[r²SCAN+rVV10] adsorbate-free Mo(110), Co atom (in C11H10Co2O5; bonded to 4 C and Co, and to Mo of the surface) of the adsorbed product of the step CCTBA → CO* + C11H10Co2O5* (CCTBA dissociates at its Co-C bond), coverage 0.89 per nm² (remark: the product may have lower forms): distance from Co to its nearest bonded C neighbour = 1.75 Å, length of the longest cobalt–carbon bond = 2.00 Å, Co-Co bond distance = 2.54 Å, Co–Mo bond length to the surface = 2.70 Å, z − z(top heavy atom of the adsorbate-free surface) = 2.3 Å